Calculations on the yttrium scandium aluminum nitride Y3Sc2Al2N7 (space group No. 139) with r²SCAN yield a directionally averaged hole effective mass (harmonic mean) of 0.373 m0.
Calculations on the scandium hafnium tungsten oxide Sc2HfWO (space group No. 123) with r²SCAN yield an atomic volume of 16.6 A^3/atom.
With r²SCAN, we obtain for Cd2HgMgSSe3 (space group No. 6) a volumetric mass density of 5.440 g/cm^3, a nearest-neighbor distance averaged over all atoms of 2.573 Å, a lattice parameter along the a axis of 6.960 Å, a lattice constant b of 4.266 Å, a lattice parameter c of 7.390 Å and a conventional unit-cell parameter β of 90.22 deg.
Calculations on the titanium carbide Ti4C (space group No. 141) with PET-OMat-S (machine-learned potential) yield a stiffness matrix element C44 of 47.51 GPa and a polycrystalline Poisson's ratio ν (Hill average) of 0.309.
With PBEsol, we obtain for wurtzite ZnTe (space group P63mc) (+1% biaxial strain in the (11-20) plane) an E_strain of 1.644 meV per atom and a mean in-plane stress σ_∥ (positive = tensile) of 0.937 GPa.
With PBEsol, we obtain for BaTiP2S8 (space group P-3) (+3% biaxial strain in the (0001) plane) (remark: doubtful) a static k value of 31.1.
Calculations on Zn8SeTe7 (space group No. 156) ((10-10) in-plane biaxial strain of -3%) with HSE06 yield an atomic volume of 27.3 A^3/atom.
With LDA, we obtain for CaPdO3 (space group P6322) (remark: doubtful) a conduction-band effective mass of 1.96 m0.
With PBEsol, we obtain for the aluminum vanadium oxide AlVO4 (space group No. 63) an atomic volume of 10.8 A^3/atom.
With r2SCAN+D3(BJ)-ATM, we obtain for intermetallic Sr6Ag3Al2Sn (space group No. 5) an electronic density of states near the Fermi level (within about 0.4 eV) of 0.718 states/eV per atom and a mixing enthalpy with respect to Amm2 Sr2AgAl and Amm2 Sr2AgSn of -0.363 meV per atom.
Calculations on intermetallic ZrAgGa2 (space group No. 123) with r²SCAN yield a room-temperature resistivity of 16.0 μΩ·cm.
Calculations on the barium copper indium sulfide BaCu2InS4 (space group No. 121) with PBEsol yield a theoretical energy band gap of 0.00 eV.
With PBEsol, we obtain for Ga2AlP2N (space group Cm) a compression modulus of 105 GPa.
Calculations on the cesium beryllium antimonide Cs4BeSb2 (space group No. 166) with PET-OMat-S+D3(BJ) (machine-learned potential) yield a compression modulus of 11 GPa.
Calculations on intermetallic TiFe4Au (space group No. 216) with PBEsol (remark: doubtful) yield a compression modulus of 197 GPa.
Calculations on A15 V3Pd (space group Pm-3n) with r²SCAN yield a compression modulus of 213 GPa.
With MS-PBEl, we obtain for YInGaAlN4 (space group No. 6) a conduction-band effective mass of 0.20 m0.
With rVV10, we obtain for Ge3S4Se2 (space group No. 156) an electronic density of states near the Fermi level (within about 0.2 eV) of 0.202 states/eV per atom, an isotropic shear modulus μ (Hill approximation) of 17.52 GPa, a Young's modulus (Voigt–Reuss–Hill average) of 45.79 GPa, a stiffness matrix element C11 of 110.4 GPa, a stiffness matrix element C12 of 48.14 GPa and a stiffness matrix element C13 of 18.58 GPa.
With PBEsol, we obtain for BaGeAs2O8 (space group No. 12) a Θ_D (elastic) of 403.7 K.
Calculations on CsNa2CeCl6 (space group R3) with PBEsol yield a maximum local spin moment of 0.975 Bohr magnetons.
Calculations on MgCd3SeTe3 (space group No. 160) (+2.4% [11-20]/[0001] shear strain) with PBE0 yield a theoretical energy band gap of 2.30 eV.
With PBEsol+SOC, we obtain for intermetallic TiMo2Cr (space group No. 123) a theoretical energy band gap of 0.00 eV.
With r2SCAN+SOC, we obtain for Ag2ZnBr4 (space group I-4) a theoretical lowest direct bandgap of 2.378 eV.
With PBEsol+SOC, we obtain for Bi2AsSe2 (space group C2/m) (remark: doubtful: it includes the strain energy of another functional's geometry) a ΔH_f of -0.17 eV/atom.